{"formula": "bare monoclinic HfO2(001)", "case": "C atom (in C2H5; bonded to 2 H and C, and to Hf of the surface) of reacted AlEt3 (split into C4H10Al (on Hf and O) and C2H5 (on Hf)), coverage 0.95 per nm²", "xc": "r2SCAN on r2SCAN+rVV10 geometries", "remark": "the surface is metastable, as it has a lower form; other products may be lower", "Bader atomic charge q(C) in the electronic ground state [e]": -0.49, "Q_Bader of C (final state, incl. core-hole charge) [e]": -1.23, "adsorbate Bader electron gain in the core-hole state (overstates charge transfer)": 0.27}
{"formula": "beta-Ga2O3", "sg": "C2/m", "case": "S on O's site next to a vacancy of Ga, on the Ga site with 4 O neighbours at a mean 1.84 Å and the O site with 3 Ga neighbours at a mean 1.91 Å, net spin 0 μB at charge -1 and 1 μB at charge -2, in a metastable form at charge -1", "xc": "HSE06", "remark": "the same atoms are lower as another defect; a lower electronic state was found; one charge is never the lowest (negative U); one vibration describes it poorly; such barriers missed their lab check, and real ones can be far lower", "classical electron-capture energy barrier from the crossing of the configuration-coordinate curves, initial charge -1 [eV]": 0.35}
{"formula": "amorphous InGaZnO_x (In/Ga/Zn molar ratio 1/4/1)", "case": "O atom (bonded to 1 In and 2 Ga at 1.83 to 2.07 Å), defect-free, quenched sample 8", "xc": "LAK on r2SCAN geometries", "remark": "such values missed their lab check; a learned potential made the glass", "C_Q(¹⁷O) [MHz]": 5.45}
{"formula": "elementary step Ru(1,3-cyclohexadiene)* → Ru(cyclo[CH2CHCHCHCHCH])* + H* over Ru(10-15)", "case": "chd: 1,3-cyclohexadiene", "xc": "harmonic transition-state theory on r2SCAN+rVV10//rev-vdW-DF2", "remark": "the same calculation in rev-vdW-DF2 missed its lab check on barriers; an adsorbate's ring lies on the surface, and has nearly left its metal", "300 °C reverse rate constant per site at unit coverages, log10(k/s⁻¹)": 5.9}
{"formula": "Re", "sg": "P63/mmc", "case": "C trapped at a vacancy, vacancies in equilibrium, under 1 bar each of CH4 and H2, if no compound forms", "xc": "PBEsol on rescaled r2SCAN geometries", "remark": "not checked against measurements", "log10 of the carbon solubility (atoms per host atom) at 100 °C": -48.2, "log10 of the carbon solubility (atoms per host atom) at 400 °C": -24.0, "log10 of the carbon solubility (atoms per host atom) at 800 °C": -12.6}
{"formula": "MgO", "sg": "Fm-3m", "case": "B on Mg's site next to interstitial H, charge +1, spin 1/2, about Cs symmetry, nucleus: Mg with 6 O at 2.07 to 2.12 Å, 4.69 Å from the atom with the most spin", "xc": "HSE06", "remark": "this charge is never the stable one; the isotropic part lacks core polarization", "²⁵Mg A-tensor eigenvalue closest to zero [MHz]": -5.78, "intermediate-magnitude principal value of the ²⁵Mg hyperfine tensor [MHz]": -5.78, "principal value of A(²⁵Mg) with the greatest magnitude [MHz]": -7.61}
{"formula": "amorphous Ga-Zn oxide (Ga:Zn = 5:1)", "case": "Ga atom (neighbours O at 1.83, 1.84, 1.84 and 1.87 Å; nearest metal Ga at 2.86 Å; 2.46 Å from the defect) at an O vacancy (charge +2; the missing O was bonded to 3 Ga; nearest metals Ga at 2.2 Å, Ga at 2.4 Å, Ga at 2.5 Å, Ga at 2.5 Å and Ga at 2.8 Å)", "xc": "r2SCAN", "remark": "not checked against measurements; a learned potential made the glass; includes a lasting rearrangement of the glass; without the cell's charged background, about 0.2 eV higher per unit of positive charge; with the core hole its sign may differ", "initial-state contribution to the Ga 1s binding energy shift from the average over Ga atoms in the defect-free film [eV]": 0.52, "initial-state gallium 1s core-electron binding energy minus that of the same atom without the defect [eV]": 0.70}
{"formula": "wurtzite AlN", "case": "Zr–vacancy complex (Zr_Al–Vac_Al), charge -2, atom: N with 2 Al at 1.80 Å and 1 Zr at 1.93 Å, 1.9 Å from the defect", "xc": "r2SCAN ΔSCF", "remark": "such values missed their lab check", "binding-energy shift of the N 1s photoemission peak from its position in the defect-free material [eV]": -2.06, "N 1s BE shift due to initial-state effects, relative to the perfect lattice [eV]": -1.73, "final-state relaxation contribution to the N 1s BE shift from the perfect-lattice value [eV]": -0.33}
{"formula": "V_O in a stack of (010) m-ZrO2 between (001) TiN electrodes", "case": "7.2 Å from the electrode's outer plane at interface 1, in the monoclinic ZrO2, at a site bonded to 3 Zr, 9.2×10¹³ per cm²", "xc": "r2SCAN", "remark": "one site in one model; includes a wider rearrangement of the stack; not checked against measurements", "scavenging energy to move this site's O into the electrode (negative if favourable) (on an inner site of the electrode's N in its middle plane, which is pushed towards the interface or into it) [eV]": 7.54}
{"formula": "orthorhombic P", "sg": "Cmce, no. 64", "case": "black-phosphorus-type structure, axes a < c < b, in tension along [001], other stresses relaxed", "xc": "r2SCAN+rVV10", "gap between the layers (at 12.5% tensile strain) [Å]": 3.329, "gap between the layers (at 15% tensile strain) [Å]": 3.340, "gap between the layers (at 17.5% tensile strain) [Å]": 3.342, "gap between the layers (at 20% tensile strain) [Å]": 3.328, "gap between the layers (at 22.5% tensile strain) [Å]": 3.297, "gap between the layers (at 25% tensile strain) [Å]": 3.253}
{"formula": "(111) surface of iridium with 25% of its fcc hollows occupied by oxygen in a 2×2 superstructure", "case": "surface Ir atom (bonded to 9 Ir, and to Si of the adsorbate; 1.2 Å below the adsorbate-free surface's top heavy atom) beside intact adsorbed SiH3, coverage 0.98 per nm²", "xc": "PBEsol ΔSCF on r2SCAN+rVV10 geometries", "remark": "its lab check passed, but had no case like this; at best metastable, as a reacted form is lower", "Ir 4f7/2 BE (vs. EF, one-point calibration to experiment) [eV]": 60.23, "Ir 4f7/2 core-level shift with respect to the substrate line [eV]": -0.58}
{"formula": "reaction in which two HF molecules split the Si–O bond of Si(OSiH3)(CH3)2–OSiH3 (a cluster model of a low-dielectric-constant organosilicate) in water", "case": "3 further explicit waters, etchant at 1 mol/L, its parts already together, direct path with no adduct", "xc": "ωB97M-V/SMD//B3LYP-D4", "remark": "this method missed its lab check; the change with temperature is unreliable", "activation free energy at 80 °C (largest rise from the reactants or any earlier minimum) [kJ/mol]": 88.7, "log10 of the per-bond transition state theory rate in s⁻¹ at 80 °C with 1 M preformed etchant complex": -0.3}
{"formula": "β-Si3N4(0001) surface terminated with 6.0 NH2 and 6.0 NH per nm²", "case": "band of the C-C stretch of CH bonded to two C and Ru (mixed with the bend of CH bonded to two C and Ru; the higher in wavenumber of 2 such; one mode per cell) at the reacting site after the step Ru(chd)(CO)3 → Ru(chd)(CO)2* + CO (chd = 1,3-cyclohexadiene), 1.5 nm² cell", "xc": "r2SCAN+rVV10", "remark": "not checked against measurements; the product may have lower forms", "infrared intensity per cell for polarization perpendicular to the surface [km/mol]": 2.0}
{"formula": "single Ag atom adsorbed on Cu(111) at a biaxial strain of −1.5%", "xc": "PBEsol", "remark": "the same calculation in r2SCAN+rVV10 missed its lab check on metal adatoms", "atomic adsorption energy with respect to the isolated atom (negative means binding) [eV]": -2.602}
{"formula": "Si substituting for Zr in amorphous Zr41Si11N48", "case": "mean over sites", "xc": "RPBE on r2SCAN geometries", "remark": "not checked against measurements; a learned potential made the glass; some hops differ from the host atom's; sites were chosen for an easy hop of the host's atom", "binding energy to a neighboring Zr vacancy (positive = attractive) [eV]": 0.18, "vacancy-hop activation energy relative to Zr self-diffusion (migration barrier difference minus binding energy) [eV]": -0.68}
{"formula": "the gas-phase protolysis Zr(N(CH3)2)4 + N2H4 → Zr(N(CH3)2)3(NH2NH) + HN(CH3)2", "xc": "transition-state theory with Eckart tunneling on ωB97M-V//ωB97X-D3(BJ)", "remark": "this method missed its lab check on rates; overstated, as the saddle lies below the reactants", "log10 of the fraction of collisions leading to reaction at 100 °C (high-pressure limit)": -4.3, "log10 of the fraction of collisions leading to reaction at 200 °C (high-pressure limit)": -4.7, "log10 of the fraction of collisions leading to reaction at 300 °C (high-pressure limit)": -4.9, "log10 of the fraction of collisions leading to reaction at 400 °C (high-pressure limit)": -4.9}